Computed values

With DFT (LDA), we obtain for Pb2AuO2I (space group R-3m) a ΔHf of -0.89 eV/atom.
Calculations on La3Au2Pb4 (space group C2/m, monoclinic) with DFT-HSE06 yield a mean atomic volume of 29.5 A^3/atom.
Calculations on CaMnRhP2 (space group I-4m2, tetragonal) with DFT-PBEsol yield a unit-cell edge length a of 3.937 Å, a cell length c of 9.645 Å, a theoretical density of 5.772 g/cm³ and an average distance from each atom to its closest neighbor of 2.436 Å.
Calculations on Hf5Zn3 (space group P4/mmm, tetragonal) with rSCAN (remark: doubtful: it includes the strain energy of another functional's geometry) yield a ΔHf of -0.21 eV/atom.
Calculations on Nb2CrMn3Co6 (space group C2/m, monoclinic) with DFT-r2SCAN yield a mean atomic volume of 12.7 A^3/atom.
With DFT-PBEsol, we obtain for Hf8Ru3Ni (space group P4/mmm, tetragonal) (remark: without LO-TO splitting) a highest phonon wavenumber at q = 0 (without LO–TO splitting) of 183 cm^-1.
Calculations on Cr3As (space group Pm-3n, cubic) with MACE-MPA-0 (machine-learned potential) yield a mean atomic volume of 11.7 A^3/atom.
With MS0, we obtain for Ba2CaAs2 (space group Ibam, orthorhombic) a hole effective mass (harmonic mean over directions) of 0.402 m₀.
Calculations on W2Mo2S2Te5Se (space group Cm) with CHGNet 0.3.0+D3(BJ) (machine-learned potential) yield a mean atomic volume of 22.1 A^3/atom.
Calculations on K2SrZn2S4 (space group C2/m, monoclinic) with DFT-PBEsol yield a static dielectric constant ε0 of 9.9.
Calculations on C16H4Cl4As4 (space group P-1, triclinic) (P = 1.5 GPa) with rVV10 (remark: doubtful: the k-mesh, or the interpolation on it, may be too coarse) yield a unit-cell edge length a of 5.498 Å, a b-axis lattice constant of 7.539 Å, a cell length c of 9.503 Å, an average distance from each atom to its closest neighbor of 1.428 Å and an average distance from the As site to its 2 nearest neighbors of 1.921 Å.
Calculations on ordered FeS0.25Te0.75 (space group P4mm, tetragonal) with PBEsol+DMFT yield a largest persistent d-electron local moment in the paramagnet of 1.995 Bohr magnetons and a largest instantaneous d-shell moment m_inst of 2.470 Bohr magnetons.
With DFT-PBEsol, we obtain for CaSnC2O6 (space group R-3, rhombohedral) a bulk modulus B0 of 76 GPa.
With DFT-r2SCAN, we obtain for Bi3SbS3 (space group P2_1/m, monoclinic) (+1% (100) biaxial strain) a hole effective mass (harmonic mean over directions) of 0.327 m₀, a strain energy per atom of 1.112 meV atom⁻¹ and an average in-plane stress (tensile positive) of 0.574 GPa.
With DFT-HSE06, we obtain for In2Ga2Al3As7 (space group R3m, rhombohedral) a computed lowest direct bandgap of 1.114 eV.
With DFT-r2SCAN, we obtain for ZrO2 (space group Pca2_1, orthorhombic) (remark: doubtful) a CBM effective mass of 2.04 m₀.